First-principles data

Compound & Functional & Remark & log10(k_f/s⁻¹) at 200 °C, per site at unit coverages & log10(k_f/s⁻¹) at 300 °C, per site at unit coverages & log10(k_f/s⁻¹) at 400 °C, per site at unit coverages & 300 °C reverse rate constant per site at unit coverages, log10(k/s⁻¹) \\
\hline
surface step H₂O* + Cl* → HCl* + OH* on the (321) face of molybdenum & harmonic transition-state theory on optB88-vdW//rev-vdW-DF2 & the same calculation in rev-vdW-DF2 missed its lab check on barriers & 2.1 & 3.8 & 5.1 & 12.1 \\
conversion of the ring substituent C(CH)(CH₃) to C(C)(CH₃) in adsorbed cyclo[C(C(CH)(CH₃))CCHC(CH₃)(O)CHCH] by O*, with formation of OH*, on Ru(101̄1) & harmonic transition-state theory on rev-vdW-DF2 & this method missed its lab check on barriers & -3.9 & -0.8 & 1.3 & 2.2 \\